Calculated properties

near-interfacial H_i defect in an a-HfO2/a-SiO2 stack, z = 4.0 Å into a-HfO2 (z = 0 at interface 1), nearest bonded atoms 1 O at q = +2 and 3 Hf at q = -1 by HSE06 (remark: one site in one model; the H stays a proton, with its electrons on the stack's own atoms) → total spin moment in charge state 0 1 μ_B, length of the shortest bond formed by the H atom, with O, charge state 0 1.009 Å, IAO partial charge on H (charge state 0) 0.29 e, largest Hirshfeld atomic magnetic moment, on Hf, in charge state 0 0.28 μ_B
O vacancy near the interface of amorphous HfO2 on monolayer MoS2, z = 6.1 Å into a-HfO2 (z = 0 at interface 2), bonding neighbors: 3 Hf by HSE06+D3(BJ) (remark: one site in one model) → total spin moment in charge state +2 0.00 μ_B, minimum Hf–Hf distance across the vacancy (q = +2) 3.85 Å